Simulation summary

2H-WS2, Ag dopant on a W site (Ag_W), chemical potentials referenced to the elemental phases | r2SCAN+rVV10 with HSE06 band edges (remark: not checked against measurements) | formation energy with Fermi level in mid gap 6.42 eV | most stable charge with Fermi level in mid gap -1 e
baddeleyite-type HfO2, interstitial Mn (Mn_i), chemical potentials referenced to the elemental phases | DFT-HSE06 (remark: a lower state may be missing; a hybrid suits this metal reservoir poorly; not checked against measurements) | formation energy with Fermi level in mid gap 0.99 eV | most stable charge with Fermi level in mid gap 2 e | formation energy with Fermi level at valence band top (charge +4) -6.95 eV | formation energy with Fermi level at valence band top (charge +3) -6.83 eV | formation energy with Fermi level at valence band top (charge +2) -4.70 eV | formation energy with Fermi level at valence band top (charge +1) -0.66 eV
baddeleyite (ZrO2), interstitial Ni (Ni_i), chemical potentials referenced to the elemental phases | rev-vdW-DF2 with HSE06 band edges (remark: a lower state may be missing; not checked against measurements) | formation energy with Fermi level in mid gap 1.69 eV | most stable charge with Fermi level in mid gap 2 e
zinc-blende ZnTe, Cu dopant on a Zn site (Cu_Zn), chemical potentials referenced to the elemental phases | r2SCAN+rVV10 with HSE06 band edges (remark: not checked against measurements) | formation energy with Fermi level in mid gap 0.73 eV | most stable charge with Fermi level in mid gap -1 e